Calculated properties

Within MACE-MPA-0+D3(BJ) (machine-learned potential), the neutral hydrogen vacancy in Rb₂MgFeH₆ (space group P3̄m1) (supercell size: 60 atoms, reference: pure elements) is found to have a formation enthalpy of 1.4 eV. The neutral oxygen vacancy (site 1 of 4) in NaNbO₃ (space group Pmc2₁) (supercell size: 40 atoms, reference: pure elements) was studied in MS-PBEl (remark: doubtful: it includes the strain energy of another functional's geometry), where its formation enthalpy equals 5.4 eV. The neutral calcium vacancy in CaAg₂Zn₂ (space group I4/mmm) (supercell size: 25 atoms, reference: pure elements) was studied in optB86b-vdW (remark: doubtful: it includes the strain energy of another functional's geometry), where its formation enthalpy equals 2.9 eV. Within r²SCAN, the neutral cobalt vacancy in LaCoC (space group P4₂/mmc) (supercell size: 24 atoms, reference: pure elements) is found to have a formation enthalpy of 1.9 eV. A neutral Pd vacancy in CoPdSi (space group P4/nmm) (24-atom cell, from the pure elements) was studied in GGA-PBEsol, where its formation enthalpy equals 2.3 eV. The neutral lanthanum vacancy (14-fold site) in La₅Co₂Ge (space group Fmmm) (supercell size: 32 atoms, reference: pure elements) was studied in r2SCAN+rVV10, where its formation enthalpy equals 0.9 eV. Within GGA-PBEsol, the neutral gold vacancy in YAuSi (space group P6₃mc) (supercell size: 24 atoms, reference: pure elements) is found to have a formation enthalpy of 2.0 eV. A neutral Cl vacancy in Y2GeCl2 (space group R-3m) (35-atom cell, from the pure elements) was studied in r2SCAN+D3(BJ), where its formation enthalpy equals 4.7 eV. Within GGA-PBEsol, the neutral chromium vacancy in CrRu₂Co (space group P4/mmm) (supercell size: 32 atoms, reference: pure elements) is found to have a formation enthalpy of 2.5 eV. The neutral nickel vacancy (next to 1 Co, 7 Cu and 4 Ni) in CoNi₂Cu₅ (space group Pm) (supercell size: 32 atoms, reference: pure elements) was studied in MACE-MPA-0 (machine-learned potential), where its formation enthalpy equals 1.3 eV. Within PET-OMat-S+D3(BJ) (machine-learned potential), a neutral Se vacancy (site 5 of 5) in Zn7S2Se5 (space group Cm) (42-atom cell, from the pure elements) is found to have a formation enthalpy of 3.4 eV. Neutral interstitial nitrogen in Ba₃ScTi₂O₉ (space group P3̄m1) (supercell size: 30 atoms, reference: pure elements) was studied in r2SCAN+D3(BJ)-ATM, where its formation enthalpy equals 1.7 eV. Within AM05, the neutral zirconium vacancy (next to 3 C and 3 N) in Zr₈C₄N₃O (space group R3̄m) (supercell size: 32 atoms, reference: pure elements) (remark: doubtful: it includes the strain energy of another functional's geometry) is found to have a formation enthalpy of 6.4 eV. A neutral scandium-on-rhodium antisite defect (next to 7 Ga, 6 Rh and 1 Sc) in ScRh₆Ga₅ (space group C2/m) (supercell size: 36 atoms, reference: pure elements) was studied in r²SCAN, where its formation enthalpy equals 1.1 eV. The neutral magnesium vacancy (site 2 of 4) in Mg₈YZn₄ (space group C2/m) (supercell size: 52 atoms, reference: pure elements) was studied in r2SCAN+D3(BJ) (remark: doubtful), where its formation enthalpy equals 1.3 eV. Within PET-OMat-S (machine-learned potential), the neutral potassium vacancy in KBr₃ (space group R3̄m) (Br-rich environment, 32 atoms per supercell) is found to have a formation enthalpy of -0.4 eV. A neutral Hg vacancy (site 3 of 3) in Hg3Zn2SeTe4 (space group Imm2) (30-atom cell, from the pure elements) was studied in HSE06 (remark: doubtful: it includes the strain energy of another functional's geometry), where its formation enthalpy equals 2.3 eV. Within SevenNet-0 (machine-learned potential), a neutral sulfur-on-selenium antisite defect (site 3 of 3) in Pt₃TeS₂Se₃ (space group Cm) (supercell size: 27 atoms, reference: pure elements) (remark: doubtful: it includes the strain energy of another functional's geometry) is found to have a formation enthalpy of 0.0 eV. The neutral iridium vacancy in CaMg₄Ir (space group Pmma) (supercell size: 24 atoms, reference: pure elements) was studied in PET-OMat-S (machine-learned potential), where its formation enthalpy equals 1.6 eV. The neutral gallium vacancy in Ni₄Zn₃Ga (space group Pmma) (supercell size: 32 atoms, reference: pure elements) was studied in LDA (remark: doubtful: it includes the strain energy of another functional's geometry), where its formation enthalpy equals 2.9 eV. Within LDA, a neutral nickel-on-palladium antisite defect in TiPdNiSn (space group F4̄3m) (supercell size: 32 atoms, reference: pure elements) (remark: doubtful: it includes the strain energy of another functional's geometry) is found to have a formation enthalpy of 0.4 eV. A neutral Al vacancy in InGaAl2N4 (space group I-42m) (32-atom cell, from the pure elements) was studied in HSE06 (remark: doubtful: it includes the strain energy of another functional's geometry), where its formation enthalpy equals 9.9 eV. A neutral Br vacancy in Fr4ClBr3 (space group Pm-3m) (32-atom cell, from the pure elements) was studied in GGA-PBEsol, where its formation enthalpy equals 3.9 eV. Within r²SCAN, neutral interstitial copper in TlMnVCl₆ (space group P312) (supercell size: 27 atoms, reference: pure elements) (remark: doubtful: the reference from which the result counts may be unsound) is found to have a formation enthalpy of -0.1 eV. Within r²SCAN, the neutral tellurium vacancy (site 7 of 9) in a sheet of Hf₄ZrSTe₉ (supercell size: 30 atoms, reference: pure elements) is found to have a formation enthalpy of 2.9 eV. The neutral barium vacancy (next to 8 Si and 4 Zn) in Ba₂ZnSi₃ (space group Fmmm) (supercell size: 24 atoms, reference: pure elements) was studied in r²SCAN, where its formation enthalpy equals 2.4 eV. Within GGA-PBEsol, the neutral tellurium vacancy (site 6 of 8) in BeCd₂Zn₅Te₈ (space group R3m) (supercell size: 48 atoms, reference: pure elements) is found to have a formation enthalpy of 3.3 eV. A neutral H interstitial in V2ReMoS8 (space group Pmm2) (24-atom cell, from the pure elements) was studied in LDA (remark: doubtful: it includes the strain energy of another functional's geometry), where its formation enthalpy equals -0.3 eV. Within GGA-PBEsol, the neutral copper vacancy (next to 8 Pd) in Pd₆Cu₅Ge (space group Immm) (supercell size: 24 atoms, reference: pure elements) is found to have a formation enthalpy of 0.9 eV. Neutral interstitial helium in K₂FeO₆I (space group Fm3̄m) (supercell size: 40 atoms, reference: pure elements) was studied in r²SCAN (remark: not the ground state), where its formation enthalpy equals 1.8 eV. Within vdW-DF, the neutral tungsten vacancy in LuWO₄Cl (space group P1̄) (supercell size: 28 atoms, reference: pure elements) (remark: doubtful: it includes the strain energy of another functional's geometry) is found to have a formation enthalpy of 12.6 eV. Within HSE06, the neutral niobium vacancy (16-fold site) in NbCo (space group P6₃/mmc) (Nb-rich environment, 36 atoms per supercell) (remark: doubtful: it includes the strain energy of another functional's geometry) is found to have a formation enthalpy of 2.7 eV.